First-principles data

trimethylsiloxy-functionalized α-cristobalite SiO2(101) (2.4 OSiMe3 and 2.4 OH per nm²) with adsorbed O2, molecular adsorbate, areal density 0.61 nm⁻²
functional: r2SCAN+rVV10
remark: one of several forms of this termination; at best metastable, as a reacted form is lower in r2SCAN+rVV10
sum of the net atomic Bader charges over the adsorbate: -0.02 e
VL shift upon adsorption: 0.01 eV
absolute Hirshfeld spin moment of the adsorbate: 1.97 μB

RhCl(PF3) adsorbed on Rh(111) already carrying 4.0 I adatoms per square nanometre, slab cell with a surface area of 1.01 nm²
functional: rev-vdW-DF2
Bader net charge Q_ads: -0.40 e
ΔΦ_ads: 0.65 eV
highest unscaled harmonic adsorbate frequency ω_max: 799 cm⁻¹

SiCl on Mo(321)
functional: rev-vdW-DF2
remark: some starts fell apart, so it may be short-lived
Bader net charge Q_ads: -0.47 e
ΔΦ upon adsorption (1 adsorbate per 1.11 nm²): 0.33 eV
highest unscaled harmonic adsorbate frequency ω_max: 497 cm⁻¹

Al(N(CH3)3) adsorbed on Ir(111)
functional: rev-vdW-DF2
Bader net charge Q_ads: 1.97 e
ΔΦ upon adsorption (1 adsorbate per 1.03 nm²): -2.52 eV
highest unscaled harmonic adsorbate frequency ω_max: 3039 cm⁻¹

TiCl4 adsorbed on fluorinated MgO(111), with 13.1 bridging F per nm², coverage 1.09 per nm², intact
functional: r2SCAN+rVV10
sum of the net atomic Bader charges over the adsorbate: 0.02 e
VL shift upon adsorption: 0.02 eV

Al(C2H5)I adsorbed on Al-terminated γ-TiAl(110)
functional: rev-vdW-DF2
remark: some starts fell apart, so it may be short-lived
Bader net charge Q_ads: -0.57 e
ΔΦ upon adsorption (1 adsorbate per 1.37 nm²): 0.19 eV
highest unscaled harmonic adsorbate frequency ω_max: 2982 cm⁻¹

Ta(HF)(NH) adsorbed on N-terminated ε-TaN(10-11)
functional: rev-vdW-DF2
remark: some starts fell apart, so it may be short-lived
Bader net charge Q_ads: -0.20 e
ΔΦ upon adsorption (1 adsorbate per 1.12 nm²): -0.34 eV
highest unscaled harmonic adsorbate frequency ω_max: 3323 cm⁻¹

cyclic C(C(CH2)(CH3))CH(O)CHC(CH2)CHCH adsorbed on Ru(0001)
functional: rev-vdW-DF2
Bader net charge Q_ads: -1.02 e
ΔΦ upon adsorption (1 adsorbate per 1.59 nm²): -0.84 eV
highest unscaled harmonic adsorbate frequency ω_max: 3108 cm⁻¹